r2SCAN on HSE06 geometries run on monoclinic HfO2 (P21/c), Ca on Hf's site next to Nb on Hf's site, charge -2, spin 1/2, about C1 symmetry, nucleus: Hf with 7 O at 2.05 to 2.24 Å, 3.41 Å from the atom with the most spin (remark: hardly checked against measurements for such a metal; the isotropic part lacks core polarization) finished: ¹⁷⁷Hf isotropic hyperfine parameter a_iso = 15.1 MHz, dipolar ¹⁷⁷Hf hyperfine coupling constant T (A∥ = a_iso + 2T) = 0.23 MHz